Within DFT-r2SCAN, Bi6TaO12 in R-3 is found to have a 11 component of the elastic stiffness tensor in Voigt notation of 118 GPa, a 12 component of the elastic stiffness tensor in Voigt notation of 61.6 GPa, a 13 component of the elastic stiffness tensor in Voigt notation of 40.5 GPa, a 33 component of the elastic stiffness tensor in Voigt notation of 168 GPa, a 44 component of the elastic stiffness tensor in Voigt notation of 30.4 GPa and a 14 component of the elastic stiffness tensor in Voigt notation of 12.6 GPa. Rb3TaTeSe3 in R3m was studied in r²SCAN+rVV10, where its minimum tantalum–selenium bond distance d_min equals 2.39 Å, its minimum tantalum–tellurium bond distance d_min equals 2.67 Å and its minimum rubidium–selenium bond distance d_min equals 3.44 Å. Sr2Zn3AlSi4 in P-4m2 was studied in DFT-r2SCAN, where its ⟨V_Bader⟩(Sr) equals 18.3 Å3, its ⟨V_Bader⟩(Zn) equals 16.3 Å3, its ⟨V_Bader⟩(Al) equals 9.6 Å3 and its ⟨V_Bader⟩(Si) equals 24.8 Å3. Within r²SCAN+rVV10, Ba₂Bi₄Sn in I4/mmm is found to have a density of states at the Fermi level with spin-orbit coupling of 0.51 per eV per atom. SrB2O4 in Pbcn was studied in DFT-r2SCAN, where its shear modulus μ equals 39.1 GPa, its E-modulus equals 100 GPa, its Poisson's ratio ν equals 0.28, its density ρ equals 3.34 g cm⁻³, its K equals 61.5 GPa and its elastic anisotropy index Aᵁ equals 3.3. zeolite ABW-type LiZnAsO₄·H₂O was studied in DFT-r2SCAN, where its CBM effective mass equals 0.49 m0. Within DFT-r2SCAN, Hf₂NiPd₃ in P4mm is found to have an enthalpy of formation of -0.7 eV atom⁻¹. GeSeTe in P2₁/m was studied in r²SCAN+rVV10, where its K0 equals 26 GPa. Y2Co2Ge2C in C2/m was studied in DFT-r2SCAN, where its yttrium 4d density of states at the Fermi energy per eV per yttrium atom equals 0.54, its cobalt 3d density of states at the Fermi energy per eV per cobalt atom equals 0.72, its germanium 4s density of states at the Fermi energy per eV per germanium atom equals 0.017, its germanium 4p density of states at the Fermi energy per eV per germanium atom equals 0.23 and its carbon 2p density of states at the Fermi energy per eV per carbon atom equals 0.22. B₂BaBe₂F₂MgO₆ in P-3c1 was studied in r²SCAN shifted to the HSE06 gap, where its direct-transition absorption onset at α = 1 × 10⁴ cm⁻¹ equals 8.39 eV, its calculated energy difference ΔE (absorption onset minus band gap) equals 0.15 eV, its direct-transition absorption onset at α = 10 × 10⁴ cm⁻¹ equals 8.84 eV, its optical absorption coefficient for vertical transitions at a wavelength of 589 nm equals 0.00 per μm and its ideal solar cell efficiency for a 0.5 μm thick absorber with direct absorption only equals 0.0 %. Ba2Ag3In4Ge in P-4m2 was studied in DFT-r2SCAN, where its spectral width of the indefinite-permittivity range equals 0.00 eV and its interband ε2 averaged over 800–2500 nm equals 40. BaGa2I8 in C2/m was studied in r²SCAN+rVV10, where its enthalpy of formation equals -0.9 eV atom⁻¹. Ti3Fe8Al in R3m was studied in DFT-r2SCAN, where its μ_Al equals -0.13 Bohr magnetons. Within DFT-r2SCAN, AuCo₄Hf in F-43m is found to have a Vzz at the Hf nucleus of 0.00 ×10²¹ V/m², a Vzz at the Co nucleus of -3.36 ×10²¹ V/m², a Co quadrupolar asymmetry parameter ηQ of 0.00, a Co quadrupolar coupling magnitude of 34.1 MHz, a highest NQR transition frequency for Co of 7.31 MHz and a Vzz at the Au nucleus of 0.00 ×10²¹ V/m². Ca₂CuMg in Cmcm was studied in DFT-r2SCAN, where its ⟨V_Bader⟩(Ca) equals 17.8 Å3, its ⟨V_Bader⟩(Mg) equals 31.0 Å3 and its ⟨V_Bader⟩(Cu) equals 41.5 Å3. NdP5O14 in P21/c was studied in DFT-r2SCAN, where its mean Bader effective charge QB of Nd equals 2.46 e, its mean Bader effective charge QB of P equals 3.88 e and its mean Bader effective charge QB of O equals -1.56 e. Within DFT-r2SCAN, Y6Ir2Ga in Immm is found to have a spectral reflectance R(λ) at 450 nm of 49 %, a spectral reflectance R(λ) at 550 nm of 54 %, a spectral reflectance R(λ) at 633 nm of 53 % and a spectral reflectance R(λ) at 650 nm of 54 %. Within r²SCAN + SOC, AlGe₂LaO₇ in P2₁/c is found to have a valence-band spin splitting Δv of 0.00 meV, an α (VB spin splitting) of 0.00 eV Å, a CB spin splitting of 0.00 meV and a conduction-band spin-splitting coefficient α of 0.00 eV Å. Within r²SCAN + SOC, Cl₇ScTl₄ in C2/m is found to have a valence-band spin splitting Δv of 0.00 meV, an α (VB spin splitting) of 0.00 eV Å, a CB spin splitting of 0.00 meV and a conduction-band spin-splitting coefficient α of 0.00 eV Å. Nd3UO6Cl3 in P63/m was studied in DFT-r2SCAN, where its Vzz at the Cl nucleus equals -2.54 ×10²¹ V/m², its Cl quadrupolar asymmetry parameter ηQ equals 0.84, its Cl quadrupolar coupling magnitude equals 5.02 MHz and its highest NQR transition frequency for Cl equals 2.79 MHz. AgCuPd in Cmcm was studied in DFT-r2SCAN, where its Drude plasma frequency equals 6.27 eV, its √⟨v_F²⟩ equals 8.83 ×10⁵ m/s, its electrical resistivity times electron MFP equals 11.3 ×10⁻¹⁶ Ω m², its plasma frequency along the direction where it is lowest equals 5.88 eV, its maximum plasma frequency equals 6.88 eV and its electrical resistivity times electron mean free path (ρ·λ) for transport along the best axis equals 8.48 ×10⁻¹⁶ Ω m². Ta2Co5AlB2 in P4/mbm was studied in DFT-r2SCAN, where its electronic DOS at the Fermi energy equals 0.50 per eV per atom. Cu₃Si₂Y in C2/m was studied in DFT-r2SCAN, where its spectral width of the indefinite-permittivity range equals 0.00 eV and its interband ε2 averaged over 800–2500 nm equals 34. Ba2As in Cmc21 was studied in r²SCAN+rVV10, where its E(VB) − E(VB−1) in the spin channel of the valence-band maximum equals 0.00 eV.